Simulation summary

When 1L AlGaSe₃ (α-In₂Se₃ prototype, bottom→top Se-Al-Se-Ga-Se) (reaction coordinate s = path length over all atoms, coherent switching at fixed lattice starting with the fourfold metal below and sixfold above, polar form: fourfold metal below) is calculated with r²SCAN+rVV10 (remark: not checked against measurements), the electrostatic potential difference at s = 0.35 Å (top vacuum minus bottom vacuum) is -1.36 V, the electrostatic potential difference at s = 0.68 Å (top vacuum minus bottom vacuum) is -1.20 V, the electrostatic potential difference at s = 1.02 Å (top vacuum minus bottom vacuum) is -0.97 V, the electrostatic potential difference at s = 1.35 Å (top vacuum minus bottom vacuum) is -0.70 V, the electrostatic potential difference at s = 1.69 Å (top vacuum minus bottom vacuum) is -0.46 V and the electrostatic potential difference at s = 2.11 Å (top vacuum minus bottom vacuum) is -0.19 V.